First-principles data

crystal; space group; case; method; plasma frequency of the conduction electrons [eV]; observed
LiMgIn2; P4/mmm; -; r²SCAN, from the optical spectrum; 8.16; -
rhombohedral MgTi2B2O2; R-3m; -; r²SCAN+rVV10, from the optical spectrum; 3.54; -
tetragonal W4CrSiB2; I4/mcm; wavelength: 633, thickness: 10; PBEsol, from the optical spectrum; 4.73; -
h-ScRuSi; -; -; r²SCAN, from the optical spectrum; 2.48; -
rhombohedral In3Te4; R-3m; -; r²SCAN+rVV10, from the optical spectrum; 3.20; -
orthorhombic LuPt2; Imma; -; r²SCAN, from the optical spectrum; 4.45; -
trigonal Cs2Ag3BH4; P3m1; -; r²SCAN+rVV10, from the optical spectrum; 4.18; -
hexagonal Pd2SnPo; P-6m2; wavelength: 633, thickness: 10; PBE, from the optical spectrum; 5.54; -
cubic Li2MgIn; F-43m; -; r²SCAN, from the optical spectrum; 6.28; -
ZrNi2Al5; I4/mmm; wavelength: 633, thickness: 10; r²SCAN, from the optical spectrum; 4.20; -
orthorhombic AgSn2SbTe4; Cmmm; -; r²SCAN+rVV10, from the optical spectrum; 1.74; -
BaPtP; P-6m2; -; r²SCAN, from the optical spectrum; 4.62; -
C40 tantalum disilicide; -; -; r²SCAN+rVV10, from the optical spectrum; 3.66; plasma energy 2.6 eV (optical)
rhombohedral Na4H2Cl; R-3m; -; r²SCAN+rVV10, from the optical spectrum; 2.31; -
trigonal Hg2AuSbF6; P-31m; -; r²SCAN+rVV10, from the optical spectrum; 5.35; -
trigonal CaZr2S3; P-3m1; -; r²SCAN+rVV10, from the optical spectrum; 4.37; -
NaTi2CO2; P-3m1; -; r²SCAN+rVV10, from the optical spectrum; 4.03; -
tetragonal LiAcSb2Se; P4/nmm; wavelength: 1064, thickness: 10; PBEsol, from the optical spectrum; 5.23; -
orthorhombic LuNiSn4; Cmcm; wavelength: 633, thickness: 10; PBEsol, from the optical spectrum; 4.23; -
cubic Ba2LuIrO6; Fm-3m; -; r²SCAN, from the optical spectrum; 1.89; -
AcSbTe2; Amm2; -; r²SCAN, from the optical spectrum; 4.82; -
rhombohedral CaScS2; R-3m; -; r²SCAN, from the optical spectrum; 4.31; -
tetragonal BaCuBiAs; I4/mmm; wavelength: 555, thickness: 10; r²SCAN, from the optical spectrum; 5.34; -
BiSb; I4mm; -; r²SCAN, from the optical spectrum; 9.20; -